First-principles data

glassy Na2Si2O5, one N2 molecule, at one cell's bottleneck, in a ring of 2 Na, 3 Si and 5 O atoms, centred 1.27 Å from the nearest atom of the undisturbed glass, closest contact N to Na 2.46 Å by transition-state theory on r²SCAN+rVV10 (remark: not checked against measurements; a learned potential made the glass; bonds of the glass change; a lower path may be missing; uncertain by an order of magnitude or more; a real film may be far more permeable) => log10 of the permeability in mol/(m s Pa) (that cell's, dilute gas, 25 °C) -40.4, log10 of the permeability in mol/(m s Pa) (that cell's, dilute gas, 200 °C) -31.0, log10 of the permeability in mol/(m s Pa) (that cell's, dilute gas, 400 °C) -26.1
germanium (100) surface in the 2×1 reconstruction with one hydrogen atom bonded to each dimer atom, O atom (in HO3Ru; bonded to H and Ru, and to Ge of the surface) of reacted RuO4 (split into GeHO3Ru (with GeH from the slab, on Ge) and O (on Ge)), 0.78 nm⁻² coverage by HSE06 ΔSCF on r²SCAN+rVV10 geometries (remark: not checked against measurements; other products may be lower; less sure, as electrons probably drifted into a level that the hole pulls down) => core-level O 1s binding-energy shift (relative to O bonded to Ru in gaseous RuO4) -3.44 eV
interstitially incorporated H close to where the HfO2/SiO2 stack meets a strained Si0.75Ge0.25(001) layer pseudomorphic to Si, 0.3 Å into the amorphous SiO2 from interface 4, the lower (001) face of Si0.75Ge0.25 against SiO2, bonded to 1 O at charge +1, bonded to 1 Si at charge -1 by DFT (r2SCAN) (remark: one site in one model; its rebonding leaves an atom further out short of a bond; not converged with the cell's size; its depth differs with its charge; the same calculation in HSE06 missed its lab check) => effective correlation energy U (charge 0) -1.38 eV
a Si vacancy with added H near the interface of amorphous SiO2 on amorphous InGaZnO4, 1.8 Å into the amorphous SiO2 from interface 1 by DFT (r2SCAN) (remark: one site in one model; includes a wider rearrangement of the stack; not checked against measurements) => binding energy (positive if bound) relative to interstitial H 4.1 Å into the amorphous SiO2 (Fermi level at the VBM of amorphous InGaZnO4) 1.51 eV, binding energy (positive if bound) relative to interstitial H 4.1 Å into the amorphous SiO2 (Fermi level at mid-gap of amorphous InGaZnO4) 2.24 eV
uncovered (0001) face of cobalt, N atom (in C6H18N3Ti; bonded to 2 C and Ti; one of 2 alike) of the adsorbed product of the step Ti(NMe2)4 → Ti(NMe2)3* + NMe2*, 1.19 nm⁻² coverage by r²SCAN ΔSCF on r²SCAN+rVV10 geometries (remark: its lab check passed, but had no case like this; the product may have lower forms; the hole is probably overscreened in this small cell) => core-level N 1s binding energy (from the Fermi level, calibrated to one measured line) 397.85 eV
decomposition of Si2H6* to SiH3SiH2* + H* over silicon-terminated tetragonal MoSi2(112) with preadsorbed chlorine (8.1 atoms/nm²), slab cell with a surface area of 1.24 nm² by optB88-vdW//rev-vdW-DF2 (remark: the same calculation in rev-vdW-DF2 missed its lab check on clean surfaces' barriers; the layer has a lower arrangement that the search missed; the saddle has no imaginary mode on a rigid slab; the surface itself rearranges; the layer rearranges into a higher form than its reference, and a lower one may exist; may include a further rebuilding of the surface) => energy of the transition state relative to the gas-phase reactant 0.43 eV, energy of the transition state less that on the clean surface, both relative to the gas 0.40 eV
near-interface Si dangling bond (three N neighbours) with an extra F, Si3N4 on polar-face Al0.25Ga0.75N, Si3N4/Al0.25Ga0.75N interface #2 (N-polar, (000-1)), 5.1 Å on the amorphous Si3N4 side by DFT (r2SCAN) (remark: one site in one model; the site was built around H, so may be tight; a lower structure may be missing; not checked against measurements) => passivation reaction energy (negative if exothermic) exchanging atoms with F2 molecules (Fermi level at mid-gap of Al0.25Ga0.75N) -5.83 eV, passivation reaction energy (negative if exothermic) from HF, releasing 1/2 H2 (Fermi level at mid-gap of Al0.25Ga0.75N) -3.02 eV
4H-SiC (space group P6_3mc), F_i–Cl_C, at a hexagonal (h) C lattice site, total spin moment 1 μB in the +1 charge state and 0 μB in the 0 charge state by hybrid DFT (HSE06) (remark: other motions may carry the capture; such barriers missed their lab check, and real ones can be far lower) => Marcus capture barrier (electron capture at charge +1) 0.06 eV
bare w-ZnO(10-10), surface Zn atom (bonded to 3 O, and to Cl of the adsorbate; level with the adsorbate-free surface's top heavy atom; one of 3 alike) beside the adsorbed product of the step SiCl3* → SiCl2* + Cl* (earlier: Si2Cl6 dissociates at its bond to SiCl3; SiCl3 = trichlorosilyl), 0.75 nm⁻² coverage by PBEsol ΔSCF on r²SCAN+rVV10 geometries (remark: its lab check passed, but had no case like this; its calibration, in a metal, may not carry over; the product may have lower forms) => core-level Zn 2p3/2 binding energy (from the vacuum level of the adsorbate-free surface, calibrated to one measured line) 1026.28 eV
cleavage of CH2NH2* into CH2NH* + H* on a D0₂₃ ZrAl3(110) slab terminated by Al by optB88-vdW//rev-vdW-DF2 (remark: the same calculation in rev-vdW-DF2 missed its lab check) => activation barrier from the adsorbed reactant 1.42 eV
the aqueous conversion of [Ce(C6H6NO6)(H2O)5] (distorted capped square antiprismatic, doublet, ligand bound by 1 amine N and 3 carboxyl O) to [Ce(C6H6NO6)(H2O)2] (trigonal prismatic, doublet, ligand bound by 1 amine N and 3 carboxyl O), balanced by liquid water; ligand, in any protonation state: nitrilotriacetate by PBE0-D3(BJ)/SMD//B3LYP-D4 with no outer waters (remark: not checked against measurements) => standard Gibbs energy change at 25 °C -6.4 kJ/mol
amorphous 2:3:1 indium-gallium-zinc oxide, Ga atom (neighbours O at 1.87, 1.87 and 1.99 Å; nearest metal Ga at 2.82 Å; 1.98 Å from the defect) with the most spin in its sphere at an O vacancy holding one H (charge 0; as H on metal; the missing O was bonded to 2 In and 2 Ga; nearest metals Ga at 2.0 Å, Ga at 2.0 Å, In at 2.5 Å, In at 2.5 Å and In at 3.5 Å) by LAK on r²SCAN geometries (remark: not checked against measurements; a learned potential made the glass; the isotropic part lacks core polarization; this form is never the stable one in HSE06) => isotropic ⁶⁹Ga hyperfine coupling 3380 MHz, principal ⁶⁹Ga hyperfine value (smallest in size) 3296 MHz, principal ⁶⁹Ga hyperfine value (middle in size) 3298 MHz, principal ⁶⁹Ga hyperfine value (largest in size) 3546 MHz
a-InGaZnO4 with OH coverage of 6.9 nm⁻², Zn atom (bonded to 2 C, and to O of the surface) of intact adsorbed ZnEt2, 0.43 nm⁻² coverage by HSE06 ΔSCF on r²SCAN+rVV10 geometries (remark: its lab check passed, but had no case like this; one small patch, and a learned potential made the glass; the surface is metastable, as it has a lower form; its calibration, in a metal, may not carry over) => core-level Zn 2p3/2 binding energy (from the vacuum level of the adsorbate-free surface, calibrated to one measured line) 1026.47 eV
scandium-doped HfO2, antipolar orthorhombic phase (Pbca), 6.25% of cation sites doped, 1.56% of oxygen sites vacant as compensation, in-plane cell vectors of the polar phase's (001) plane scaled by +1% biaxial strain, own orientation of lowest energy, one special quasi-random Hf30Sc2O63 cell by DFT (LDA) (remark: not checked against measurements) => energy relative to the polar Pca21 film -19.7 meV per formula unit
the aqueous cleavage of the Sn-O bond of Sn(CH3)2(OH)-OSn(OH)2CH3 (a cluster model of a tin-oxo resist) by water, 3 further explicit waters, in pure water, hydrolysis by PBE0-D3(BJ)/SMD//B3LYP-D4 (remark: this method missed its lab check; no saddle was found, so a constrained structure stands in for it; includes the metal's uptake of water; the metal may hold too few waters; forms with a further bridge, which can be much lower, were left out) => Gibbs energy of the transition state relative to the separated reactants (Sn-O breaks, 25 °C) 18.7 kJ/mol
hydroxylated monoclinic HfO2(-111), with 2.3 terminal OH and 2.3 bridging OH per nm², reaction O-H* + Cu(hfac)(vtms) → O-Cu(vtms)* + Hhfac (first ligand exchange; vtms = vinyltrimethylsilane), 1.31 nm² cell by r²SCAN+rVV10 => zero-point correction to the transition-state energy (relative to the separated reactants) -0.02 eV, zero-point correction to the reaction energy (from the separated reactants to the separated products) 0.02 eV